DFT results

Rh(EtCp)(chd) adsorbed on Rh(100), chd: 1,3-cyclohexadiene; r2SCAN+rVV10//rev-vdW-DF2 (remark: the same calculation in rev-vdW-DF2 missed its lab check on binding energies); adsorption free energy in the harmonic approximation at 200 °C and 10 Pa: -1.05 eV; adsorption free energy in the harmonic approximation at 300 °C and 10 Pa: -0.77 eV; adsorption free energy in the harmonic approximation at 400 °C and 10 Pa: -0.50 eV
cubic InAl3P4 in P-43m, No. 215, Ir at the Al position (IrAl), ordered alloy; HSE06; nearest-neighbour distance d_NN of Ir (neighbour: P), charge -1: 2.31 Å; off-center displacement of Ir (charge state -1): 0.13 Å; nearest-neighbour distance d_NN of Ir (neighbour: P), charge -2: 2.32 Å; off-center displacement of Ir (charge state -2): 0.10 Å
diffusion of the pair of substitutional Mg and a vacancy on Cu sites along the Σ5 (310)[001] symmetric tilt grain boundary in θ-CuAl2; PBEsol (remark: not checked against measurements; the defect's lowest form includes an antisite, and might come apart; a path might leave an antisite behind; a lower path may exist); energy barrier to migration along [001]: 1.59 eV; energy barrier to migration along [1-30]: 2.49 eV; lowest-direction migration energy relative to bulk: 0.58 eV; migration barrier in the easiest direction minus the bulk's, plus the segregation energy: 0.09 eV
otherwise saturated H/Si(001)-(2×1) surface, reaction Ga(CH3)2* + H* → GaCH3* + CH4(g) (elimination from an adsorbed fragment; the group's CH3 leaves with the other site's H) at neighbouring atoms of two dimers in one row (Ge-Ga(CH3)2 and Ge-H), calculated in a cell of 2.36 square nanometers; r2SCAN+rVV10 (remark: its k-points omit Γ, so the gap may be too wide); energy of the slab's highest occupied state with respect to vacuum prior to reaction: -5.20 eV; lowest unoccupied eigenvalue of the slab prior to the step (E_vac = 0): -3.21 eV; post-reaction HOMO level of the slab relative to E_vac (any gaseous by-product removed): -5.22 eV
hexagonal germanium oxide, vacancy–H defect pair (v_O–H_i), charge -1, C2 symmetry, atom: the defect's H, with 1 O as neighbours; r²SCAN (remark: the structure may be metastable in r2SCAN); largest eigenvalue of the on-site force-constant matrix (all other atoms held fixed): 47.4 eV/Å²; middle eigenvalue of the on-site force-constant matrix with all other atoms held fixed: 4.20 eV/Å²; lowest eigenvalue of the single-atom Hessian (all other atoms frozen): 0.60 eV/Å²; harmonic ZPE(H) − ZPE(D): 89 meV
amorphous In-Ga oxide (In:Ga = 3:1), O atom (neighbours In at 2.06 Å (which has 5 O), In at 2.09 Å (4 O), In at 2.14 Å (6 O); 3.53 Å from the defect) at an O vacancy (charge +2; the missing O was bonded to 3 In; nearest metals In at 2.5 Å, In at 2.6 Å, In at 2.9 Å, Ga at 3.1 Å and In at 3.2 Å), 1 eV broadening, energy scale calibrated to ZnO's measured peak; r2SCAN with half a core hole (remark: such values missed their lab check; a learned potential made the glass; includes a lasting rearrangement of the glass); onset energy of the oxygen K-edge NEXAFS spectrum at the 0.25 Mb level: 530.84 eV; normalized first moment of the O K-edge XAS spectrum over 528–548 eV: 538.32 eV; O K-edge NEXAFS peak position (1st of 6): 533.1 eV; O K-edge XAS peak position (peak 2 of 6): 535.9 eV; O K-edge XANES peak position (peak 3 of 6): 538.5 eV; O K-edge XANES peak energy (peak 4 of 6): 541.0 eV
F-terminated Si(111) (one F per surface Si atom), etch step Cl2(g) → Cl (on a further Si) + Cl (on a further Si), with the surface's Si-Si and Si-Si parted, and Si-F formed (the first reaction of Cl2 near the Si-Si back bond of (*Si)SiF3; once the site has reacted with 2 F2), computational cell spanning 1.15 nm² in the surface plane; HSE06-D3(BJ)//r2SCAN+rVV10 (remark: a ligand bridges two atoms, which the equation doesn't show; an adsorbed atom starts beneath the surface; its k-points omit Γ, so the gap may be too wide); calculated gap between the highest occupied and lowest unoccupied levels of the thin slab with adsorbed products, including surface states: 1.91 eV
Si–N scission reaction between F⁻ and a water-solvated silicon nitride cluster (SiF3-NHSi(OH)3), associative attack at 1 molar etchant, with 3 more water molecules included explicitly; LC-ωPBE-D3(BJ)/SMD//B3LYP-D4 (remark: this method missed its lab check; ωB97M-V's Si-N barriers are far below those from measured etch rates); Gibbs energy of activation at 25 °C taken as the largest increase from the reactants or any preceding minimum: 45.8 kJ mol⁻¹; log10(k_Eyring/s⁻¹) per bond at 25 °C with 1 mol/L etchant: 4.8
amorphous In-Ga-Zn oxide (In:Ga:Zn = 2:3:1), Ga atom (bonded to 5 O; 3.44 Å from the defect) at an O vacancy with one H 2.0 Å away (charge -1; as H on metal; the missing O was bonded to 1 In and 2 Ga; the metals nearest to the vacant site are In at 1.5 Å, Ga at 2.0 Å, Ga at 2.6 Å, Zn at 3.3 Å and Ga at 3.4 Å); r²SCAN (remark: such values missed their lab check; a learned potential made the glass; it may ionize in a larger cell; metals trap two of the electrons, and in HSE06 such forms are almost never as stable as charge +1); ⁷¹Ga quadrupolar coupling constant C_Q: -21.1 MHz; EFG tensor asymmetry: 0.40
an extra La atom in amorphous MgSiO3, charge +1, Fermi level at mid-gap, mean over cells' lowest sites; DD-PBE0 on r2SCAN geometries (remark: not checked against measurements; a learned potential made the glass); solution energy relative to a free La atom: -6.51 eV
polar orthorhombic Hf0.25Zr0.75O2 (space group 29) with cation-site Y at 6.25% and compensating O vacancies on 1.56% of the O sublattice, zero stress, single Zr23Hf7Y2O63 SQS, homogeneous polarization switching via the tetragonal phase; LDA (remark: not checked against measurements); activation barrier for ferroelectric switching: 31.1 meV per formula unit; energy difference between the reversed and initial states at fixed dopant positions: 13.1 meV per formula unit; P_sp (half the switching charge along c): 50.8 μC/cm2
(100)-oriented TiN with 8.4 × 10¹⁴ oxygen atoms/cm² added to its bare surface, recoil ejection of O from the surface, O recoil perpendicular to and away from the surface, outermost site, 2 O–Ti surface bonds, cell area 0.71 nm², 0 K; PBEsol on r2SCAN geometries (remark: not checked against measurements); vertical dissociation energy for removing a neutral oxygen atom at fixed geometry: 9.04 eV
the gas-phase ion-pair formation e⁻ + NiMe2(tmeda) → NiMe(tmeda)⁺ + CH3⁻ + e⁻, tmeda: tetramethylethylenediamine; ωB97M-V//ωB97X-D3(BJ) (remark: not checked against measurements); 0 K thermochemical limit for the reaction: 7.21 eV
vacuum-separated Hf0.5Zr0.5O2 (101) slab containing 6 cation planes and constructed from the tetragonal structure (space group P42/nmc), Miller indices for a 3.6 × 3.6 × 5.2 Å cell, alternating Hf and Zr planes, unpassivated, 1 Ca_Hf + 1 V_O per 45 Å² cell, dopants in the subsurface cation layer; r2SCAN+rVV10 (remark: this method missed its lab check; the doped film is only metastable; the doped film is only metastable with the dopants in the middle; includes a rearrangement of a face with the dopants in the middle); ΔE_seg(Ca) relative to the middle of the film, < 0 if favorable: -0.859 eV per Ca
α-cristobalite SiO2(101) with 4.9 single silanols per nm², band of the O-H stretch of hydrogen-bonded OH bonded to Si (one mode per cell) at the reacting site after the step O-HfCl(OH)2* + H2O → O-Hf(OH)3* + HCl (earlier: HfCl4 binds at O-H and loses Cl as HCl, then H2O replaces the grafted group's Cl with OH, releasing HCl (twice)), 1.6 nm² cell; rev-vdW-DF2 (remark: such values missed their lab check in r2SCAN+rVV10; the product may have lower forms); ω_harm: 3199 cm-1
an O vacancy with added 2 H near the interface of HfO2 on GaN(0001), 0.8 Å into the amorphous HfO2 from interface 1, the Ga face, (0001), of GaN against HfO2; r²SCAN (remark: one site in one model; shallow levels aren't counted; the passivant doesn't stay bonded at the defect; includes a wider rearrangement of the stack); energetically favoured charge state with E_F at the top of the GaN valence band: 4 e; thermodynamically stable charge state at E_F = E_CBM in GaN: 0.00 e
wurtzite GaN in P63mc, Fe on Ga's site next to P on N's site, in its lowest form at each charge; r²SCAN (remark: not checked against measurements); charge-state transition level (0/1−) referenced to the VBM: 2.28 eV; rate of change with pressure of E_T − E_V for the (0/-1) level: 5 meV/GPa; pressure coefficient of the energy separation from the (0/-1) level up to the CBM: 31 meV/GPa
monoclinic Al7BN8 in Cm, No. 8, Ce at the Al position (CeAl), chemically ordered alloy, 4b site, 4 N neighbors, mean bond length 1.90 Å; DD-RSH-CAM (remark: the carriers may be the host's own; a charge may not be stable; not checked against measurements); lowest thermodynamically stable charge state: -2 e
SiO2/Si(110) structure after nitridation, O atom (bonded to 2 Si at 1.62 Å with an angle of 128°; 3.1 Å from the defect's centre; 2.1 Å into the amorphous SiO2 from the interface) at an N dangling bond (backed by two Si) with O in place of the N (charge 0; 0.1 Å into the amorphous SiO2 from the interface) in a stack; r2SCAN ΔSCF on HSE06 geometries (remark: atoms' shifts narrowly missed their lab check; one small model of the interface); O 1s core-level shift with respect to the mean binding energy in the interior of a-SiO2 without the defect: -0.32 eV
an O vacancy near the interface of HfO2/SiO2 on Si0.75Ge0.25(001) strained to Si, 1.2 Å into the amorphous SiO2 from interface 1, the upper (001) face of Si0.75Ge0.25 against SiO2, total charge 0, reaction: Si-Si + HF → Si-F + H-Si; r2SCAN + harmonic transition-state theory (remark: one path at one site in one model; may include a change elsewhere in the stack; only H's modes are counted, with one too many at the saddle; no tunnelling; not checked against measurements); forward-rate isotope ratio, H over D, at T = 125 °C: 2.7; forward-rate isotope ratio, H over D, at T = 400 °C: 1.7; kinetic isotope effect on the reverse rate constant, k_H/k_D, at 125 °C: 1.5; kinetic isotope effect on the reverse rate constant, k_H/k_D, at 400 °C: 1.2
glassy Al3O3N, one Kr atom; PBE0-D3(BJ) on r2SCAN+rVV10 geometries (remark: not checked against measurements; a learned potential made the glass; in some cells a lower path may be missing, or what the saddle joins is unconfirmed, or the top is approximate, as no saddle converged, or the gas only turns or shifts at the saddle, or one of the path's saddles is unconfirmed, so the barrier may be too low); activation energy for permeation, from the gas phase to the top of the easiest path through the glass (median of 5 cells): 6.31 eV; median percolation barrier for diffusion through 5 glass cells, each measured from its deepest site: 4.39 eV
Si3N4 on the polar faces of Al0.25Ga0.75N, N atom (bonded to 3 Si at 1.69 to 1.83 Å; 1.4 Å from the defect's centre; 3.6 Å into the amorphous Si3N4 from the interface at the N face (000-1) of Al0.25Ga0.75N) at an N vacancy (charge +3; 2.3 Å into the amorphous Si3N4 from the interface at the N face (000-1) of Al0.25Ga0.75N) in a stack; HSE06 (remark: one small model of the interface; includes a wider rearrangement of the stack; atoms move off their sites; the defect has rebonded away from its first site; a lower structure may be missing); ground-state N partial charge from intrinsic atomic orbitals: -1.07 e
(-111) surface of HfF4, reaction Hf* + F* + HCl(g) → HfCl* + HF(g) at a top Hf atom (originally bonded to 6 F), simulation cell with a 1.78 nm² cross-section parallel to the surface; ωB97M-V//r2SCAN+rVV10 (remark: not checked against measurements); reaction energy of the ligand's uptake: 0.21 eV
clean Ge(001)-(2×1) apart from the reaction site, reaction SbH2* → SbH* + H* (decomposition of an adsorbed fragment; the group's H moves to a surface Ge atom that is two bonds from its site, and its Sb atom bonds to a surface Ge atom that is two bonds from its site) at the two atoms of one dimer (Ge-SbH2 and Ge-H), cell cross-section 2.56 nm² parallel to the surface; r2SCAN+rVV10 (remark: not checked against measurements); net energy change on reaction, ΔE: -0.31 eV; reaction energy to the product at the most stable site found: -0.75 eV
adsorbate-free Ir(111), surface Ir atom (bonded to 9 Ir, and to Ti and I of the adsorbate; 0.1 Å above the adsorbate-free surface's top heavy atom; one of 3 alike) beside intact adsorbed TiI4, at a coverage of 0.98/nm²; RPBE ΔSCF on r2SCAN+rVV10 geometries (remark: its lab check passed, but had no case like this; partly dissociated, with a bond stretched by over 18%; at best metastable, as a reacted form is lower); Ir 4f7/2 core-level binding energy (CLBE, Fermi-level reference, aligned to one measured peak): 60.49 eV; Ir 4f7/2 core-level shift with respect to the substrate line: -0.32 eV
wurtzite GaN co-doped with Be (25% of cation sites) and Ge (25% of cation sites), zero external stress, single Ga24Be12Ge12N48 SQS cell, lowest-lying free (unconstrained) switching path found, 48-f.u. cell; HSE06 on r2SCAN+rVV10 geometries; calculated band gap (at the transition state): 3.1 eV
amorphous In-Zn-O with In:Zn = 1:3, O atom (bonded to 1 In and 3 Zn; 2.97 Å from the defect) at interstitial H (charge -1; as H on metal; nearest metals Zn at 1.6 Å, In at 1.9 Å, Zn at 2.4 Å, Zn at 3.1 Å and Zn at 3.4 Å); LAK on r2SCAN geometries (remark: such values missed their lab check; a learned potential made the glass; usually not the lowest form at this charge); ¹⁷O quadrupolar coupling constant C_Q: -1.41 MHz
HBr adsorbate on bixbyite In2O3(111) bearing 10.1 F per nm² from fluorination, coverage 0.56 per nm², reacted: split into Br (on In) and H (on F), 1 Br-H bond opened; rev-vdW-DF2//r2SCAN+rVV10 (remark: not checked against measurements; one of several forms of this termination; other products may be lower); ΔE_ads, reactive, from the gas phase (exothermic < 0): -1.50 eV
α-aluminium oxide, Sc at the Al position (ScAl), charge -1, spin 1/2, about C1 symmetry, nucleus: Sc with 6 O at 2.04 to 2.19 Å, part of the defect and with the most spin; HSE06 (remark: transition-metal guests' couplings missed their lab check; the orbital term is left out, and may be large); ⁴⁵Sc HFC principal component A_ii (smallest by absolute value): 17.3 MHz; middle-magnitude principal ⁴⁵Sc HFCC: -92.3 MHz; largest-magnitude principal value of the ⁴⁵Sc hyperfine tensor: -111 MHz; core-polarization contribution to the ⁴⁵Sc isotropic hyperfine coupling constant: -146 MHz
amorphous In-Zn-O with In:Zn = 1:2, O atom (bonded to 2 In and 3 Zn; 3.25 Å from the defect) at an O vacancy holding one H (charge +1; as H on metal; the missing O was bonded to 4 Zn; nearest metals Zn at 1.9 Å, Zn at 1.9 Å, Zn at 2.4 Å, Zn at 3.1 Å and Zn at 3.2 Å); r²SCAN (remark: such values missed their lab check; a learned potential made the glass); ¹⁷O quadrupolar coupling constant C_Q: -2.13 MHz; EFG tensor asymmetry: 0.84
decomposition of surface-bound Al(CH2CHCH2)I to surface-bound AlI and CH2CHCH2 on aluminum-terminated NiAl(100); harmonic transition-state theory on r2SCAN+rVV10//rev-vdW-DF2 (remark: the same calculation in rev-vdW-DF2 missed its lab check on barriers; the saddle has no imaginary mode on a rigid slab; the barrier may be too low, as DFT didn't follow the whole path); base-10 logarithm of the forward reaction rate constant in s⁻¹ at 200 °C: 11.7; base-10 logarithm of the forward reaction rate constant in s⁻¹ at 300 °C: 11.9; base-10 logarithm of the forward reaction rate constant in s⁻¹ at 400 °C: 12.0; log10 k_b (s⁻¹ per site, unit coverages) at 300 °C: 5.1
amorphous In-Ga oxide (In:Ga = 1:2), O atom (bonded to 2 In and 1 Ga at 1.86 to 2.14 Å), defect-free, quenched sample 8; r²SCAN (remark: such values missed their lab check; a learned potential made the glass); ¹⁷O quadrupolar coupling constant C_Q: 6.09 MHz; EFG tensor asymmetry: 0.19